DFT results

With LDA, we obtain for MnNi3Ga2 (P-3m1, no. 164) (under biaxial strain of -1.5% in the (0001) plane) a DOS near EF (about ±0.2 eV) of 0.593 states/eV per atom, an electron spin polarization in an energy window around EF of -25.30 % and a maximum local spin moment of 3.268 μ_B.